Simulation summary

Sn2SO3 (space group R-3m) was studied in r2SCAN meta-GGA, where its effective mass of electrons equals 0.30 mₑ.
Within HISS, Br substituting for Cl in Cs2NbClI5 (space group I4mm) (1 in 4) is found to have a D(E) averaged from about 0.4 eV below to about 0.4 eV above E_F of 0.286 states/eV per atom.
Within r2SCAN meta-GGA, a neutral hydrogen interstitial defect (H_i) in Fe2Ni9Cu (space group P4/mmm, tetragonal) (48-atom supercell, referenced to the pure elements) (remark: doubtful: it includes the strain energy of another functional's geometry) is found to have a defect formation enthalpy ΔH_f of 0.09 eV.
Within DFT (PBEsol), the (001) surface of NiAu2 (space group C2/m) (20.1 Å film) is found to have a vacuum work function of 5.04 eV.
Within r2SCAN meta-GGA, ZrTiSi4 (100) (space group Pmma, orthorhombic) (t_film = 10.8 Å) is found to have a D(E) averaged from about 0.2 eV below to about 0.2 eV above E_F of 0.323 states/eV per atom.
Within SOGGA, a neutral nitrogen interstitial defect (N_i) in BaRh6Ge4 (space group P-6m2, hexagonal) (33-atom supercell, referenced to the pure elements) (remark: doubtful: it includes the strain energy of another functional's geometry) is found to have a defect formation enthalpy ΔH_f of 1.63 eV.
Ba3LaAg4 (110) (space group P4/mmm, tetragonal) (t_film = 8.3 Å) was studied in HSE06 hybrid DFT, where its vacuum work function equals 2.49 eV.
Neutral antisite rhodium on the indium sublattice (Rh_In) (site 2 of 4) in Y3Rh4In7 (space group P-1, triclinic) (supercell size: 28 atoms) was studied in DFT (PBEsol), where its D(E) averaged from about 0.4 eV below to about 0.4 eV above E_F equals 0.581 states/eV per atom.
A neutral selenium vacancy (V_Se) (site 4 of 5) in Sn2BiSbSe5 (space group Cm, monoclinic) (supercell size: 36 atoms) was studied in r2SCAN meta-GGA, where its mean outward NN displacement Δr around the defect equals -0.125 Å and its largest displacement of a host atom equals 0.635 Å.
Within r2SCAN meta-GGA, mercury-site germanium (Ge_Hg) in metacinnabar (HgS) (sublattice concentration 1/16) is found to have a substitution energy of 0.72 eV.
MgZr2Mo (110) (space group P4/mmm, tetragonal) (t_film = 7.2 Å) was studied in r2SCAN+SOC, where its D(E) averaged from about 0.2 eV below to about 0.2 eV above E_F equals 1.131 states/eV per atom.
MnFe3Co (110) (space group Imm2, orthorhombic) (t_film = 7.9 Å) was studied in HSE06 hybrid DFT, where its magnetic moment equals 2.44 μB/atom.
CsRbScAgF6 (space group R3) was studied in DFT (PBEsol), where its V/N equals 17.4 Å³/atom.
A sheet of Ca2CdI6 (space group C2/m) (3 layers) was studied in HISS, where its EA equals 3.56 eV.
Within TM, AgCu3Al12 (space group Fmmm, orthorhombic) is found to have a D(E) averaged from about 0.4 eV below to about 0.4 eV above E_F of 0.292 states/eV per atom.
Pt3TeS2Se3 (space group P3m1, trigonal) was studied in r2SCAN+D3(BJ), where its unit-cell edge length a equals 3.715 Å and its lattice parameter c equals 15.69 Å.
Within DFT (PBEsol), phosphorus-site tellurium (Te_P) (6-fold site) in CsRbAuP (space group Amm2, orthorhombic) (sublattice concentration 1/8) is found to have a computed max. energy gap near E_F of 0.614 eV and a computed HOMO-LUMO energy gap ΔE_HL of 0.000 eV.
Selenium-site chlorine (Cl_Se) (site 4 of 6) in In2Ga2SSe3 (space group P3m1, trigonal) (4.17% Cl doping) was studied in HSE06+D3(BJ), where its computed max. energy gap near E_F equals 0.891 eV and its computed HOMO-LUMO energy gap ΔE_HL equals 0.000 eV.
MgZn4S4Te (11-20) (space group R3m, rhombohedral) (t_film = 3.9 Å) was studied in HSE06 hybrid DFT, where its ionization potential (IP) equals 6.59 eV.
LiZnPO4 (space group I-4, tetragonal) was studied in MACE-MPA-0 (machine-learned potential) (remark: without LO-TO splitting), where its highest optical phonon frequency at Γ equals 950 cm⁻¹.
Within HSE06 hybrid DFT, a (10-10) thin film of Co2Ni2Cu (thickness ≈ 8 Å, indices referred to the ordered cell, Ir substituted for the outermost Ni) is found to have a magnetic moment of 1.06 μB/atom.
Within PET-MAD-S 1.6 (machine-learned potential), a neutral hydrogen interstitial defect (H_i) in NaCl-type YSe (Se-rich environment, 32 atoms per supercell) is found to have a defect formation enthalpy ΔH_f of -0.02 eV.
Within HSE06 hybrid DFT, the (110) surface of TiRu2Si (space group Fm-3m) (10.5 Å film) (remark: doubtful: it includes the strain energy of another functional's geometry) is found to have a surface energy σ of 2.98 J/m2.
Within HSE06 hybrid DFT, Ta3AlC2 (space group P63/mmc, hexagonal) is found to have a D(E) averaged from about 0.4 eV below to about 0.4 eV above E_F of 0.125 states/eV per atom.
BeCdZnTe3 (11-20) (space group P3m1, trigonal) (t_film = 4.3 Å) was studied in HSE06 hybrid DFT, where its ionization potential (IP) equals 6.06 eV.
UAsS (100) (space group I4/mmm, tetragonal) (t_film = 7.6 Å) was studied in DFT (PBEsol), where its magnetic moment equals 0.61 μB/atom.
Ti5Mo (space group P-1, triclinic) was studied in optPBE-vdW, where its D(E) averaged from about 0.2 eV below to about 0.2 eV above E_F equals 1.266 states/eV per atom.
Within DFT (PBEsol), Ca2AuGe2 (space group C2/m) is found to have a V/N of 22.0 Å³/atom.
Within r2SCAN meta-GGA, carbon-site silicon (Si_C) (site 3 of 3) in Ti8C5 (space group R-3m, rhombohedral) (sublattice concentration 1/10) is found to have a substitution energy of 3.97 eV.
Within HSE06 hybrid DFT, a neutral lanthanum vacancy (V_La) (next to 4 Ru and 10 Sn) in La3Ru2Sn7 (space group P2/m, monoclinic) (24-atom supercell, referenced to the pure elements) (remark: doubtful: it includes the strain energy of another functional's geometry) is found to have a defect formation enthalpy ΔH_f of 4.15 eV.
TiRh2Sn (100) (space group I4/mmm, tetragonal) (t_film = 4.1 Å) was studied in r2SCAN meta-GGA, where its D(E) averaged from about 0.2 eV below to about 0.2 eV above E_F equals 0.936 states/eV per atom.
Indium-site germanium (Ge_In) (14-fold site) in LaY2In3 (space group P4/mmm, tetragonal) (sublattice concentration 1/12) was studied in BEEF-vdW, where its D(E) averaged from about 0.4 eV below to about 0.4 eV above E_F equals 0.740 states/eV per atom.